* amorphous indium-gallium oxide (1:1 In:Ga), O vacancy (charge +1; the missing O was bonded to 3 Ga; nearest metals Ga at 1.9 Å, Ga at 2.1 Å, Ga at 2.3 Å, Ga at 3.3 Å and In at 3.4 Å): HSE06 (remark: not checked against measurements; a learned potential made the glass; the structure isn't a minimum in HSE06; it may ionize in a larger cell) energy above the average of the two neighbouring charge states (positive values indicate a form that is never stable) 0.82 eV
* Ti substituting for one Si atom at a depth of 0.6 Å in Co/Si-terminated CoSi(100): BEEF-vdW on rescaled rev-vdW-DF2 geometries (remark: the same calculation in rev-vdW-DF2 missed its lab check on pure metals) solute segregation energy (zero at the corresponding site 4.4 Å deep, negative where this site is more stable) -0.23 eV
* amorphous In-Ga-Zn oxide (In:Ga:Zn = 3:1:2), Ga atom (bonded to 4 O at 1.83 to 1.90 Å) (the higher in coupling of 2 such), defect-free, quenched sample 7: r2SCAN (remark: such values missed their lab check; a learned potential made the glass) ⁷¹Ga C_Q 18.8 MHz, electric-field-gradient (EFG) asymmetry η 0.47
* amorphous InGaZnO4, In atom (bonded to 6 O at 2.13 to 2.21 Å), defect-free, quenched sample 6: r2SCAN (remark: such values missed their lab check, which had only other elements; a learned potential made the glass) C_Q (e²qQ/h) of ¹¹⁵In 89 MHz, electric-field-gradient (EFG) asymmetry η 0.66
* monoclinic HfO₂ [No. 14], chromium at an interstitial site: r2SCAN with HSE06 band edges (remark: a lower state may be missing; less sure for a partly filled d or f shell; an unsure finite-size correction; the host's gap may be too narrow) charge-state transition level (4+/3+) referenced to the VBM 0.85 eV, charge-state transition level (4+/3+) under the CBM 4.84 eV, charge-state transition level (3+/2+) referenced to the VBM 2.16 eV, charge-state transition level (3+/2+) under the CBM 3.52 eV
* gaseous Mo(OH)4: PBE0-D3(BJ) shortest Mo-O bond length (center to ligand) 1.884 Å, longest Mo–O distance from central atom to ligand 1.933 Å, IAO partial charge of the central Mo atom 1.64 e, Bader partial charge on the Mo centre 2.27 e
* cubic rocksalt (B1) GaN with zinc and molybdenum substituting 12.5% and 4.17% of the cations, respectively, stress-free, one quasi-random Ga40Zn6Mo2N48 cell: LDA (remark: the same calculation in r2SCAN+rVV10 missed its lab check) E − Ewz 725.4 meV per formula unit
* removal of one hydrogen atom from an isolated BH₂(CO) molecule to leave BH(CO): B2GP-PLYP-D3(BJ)//ωB97X-D3(BJ) (remark: not checked against measurements) bond dissociation energy at 0 K 3.81 eV
* zinc-blende GaP [No. 216], chlorine-on-phosphorus substitution, charge +2, no free-carrier scattering, 1e20 defects/cm³: HSE06 (partly with r2SCAN force constants) + T-matrix and Boltzmann transport (remark: the same calculation in r2SCAN missed its lab check on dopants that give free carriers) κ_lat at 300 K with the defects modeled as pure mass disorder 113 W/mK
* hydrogen interstitial (H_i) in amorphous In-Ga oxide with In:Ga = 2:1, charge +1, as a hydroxyl whose O is bonded to In at 2.17 Å, In at 2.20 Å, In at 2.44 Å, with the next O 1.54 Å from H: r2SCAN (remark: a learned potential made the glass; this method's wavenumbers just missed their lab check) harmonic wavenumber of the O–H stretching mode 2653 cm-1, interatomic distance of the O–H bond 1.020 Å, net charge on H by Bader partitioning 0.63 e
* reaction hfac* + O* → CF3C(O)CC(CF3)O* + OH* on Ru(0001), hfac: hexafluoroacetylacetonate: harmonic transition-state theory on RPBE//rev-vdW-DF2 (remark: a much lower path may exist) lg(kf/s⁻¹) at 200 °C, site-normalised, unit coverages -1.5, lg(kf/s⁻¹) at 300 °C, site-normalised, unit coverages 1.2, lg(kf/s⁻¹) at 400 °C, site-normalised, unit coverages 3.1, log10(k_rev/s⁻¹) at 300 °C, per site at unit coverages 4.4
* GaN [No. 186], wurtzite structure, under a constant hydrostatic pressure of 4 GPa, in shear on (0001) along [1-100], other stresses relaxed, stress and strain counted from the hydrostatic state: PBEsol shear stress (true) at 1.4% applied shear strain 1.27 GPa, shear stress (true) at 3.5% applied shear strain 3.17 GPa, shear stress (true) at 7% applied shear strain 6.24 GPa, shear stress (true) at 10.5% applied shear strain 9.12 GPa, shear stress (true) at 14% applied shear strain 11.7 GPa, shear stress (true) at 17.5% applied shear strain 14.0 GPa
* otherwise H-covered Si(001)-2×1 with unrebonded SB steps, reaction SiH3CH3(g) → SiH3* + CH3* (dissociative adsorption) at two neighbouring atoms of a step's edge (bare Si and bare Si), 4.73 nm² cell: rev-vdW-DF2//r2SCAN+rVV10 (remark: not checked against measurements) reaction energy from separated reactants to product -2.25 eV
* Co–Zr pair (neutral atoms, isolated), lowest electronic state found, head-on collision, by centre-of-mass energy: scalar-relativistic ωB97M-V (remark: not checked against measurements) closest-approach distance at 1000 eV 0.595 Å, closest-approach distance at 3000 eV 0.4143 Å
* polar orthorhombic (Pca21) HfO2 with Ti on 6.25% of the cation sites, clamped to the polar phase's (111) plane at +2% biaxial strain, in its own lowest orientation, one quasi-random Hf30Ti2O64 cell: LDA (remark: not checked against measurements) energy relative to the polar orthorhombic Pca2_1 film 0.0 meV per formula unit
* Mo(NH)(PF₃)_ads → Mo(NH)_ads + PF₃_ads on Mo₂N(001) (β phase, Mo/N surface termination): optB88-vdW//rev-vdW-DF2 (remark: the same calculation in rev-vdW-DF2 missed its lab check; an earlier saddle may be higher; no saddle was found on the path; further bonds break past the saddle) forward barrier on the proposed reaction coordinate, measured from the adsorbed reactant 0.69 eV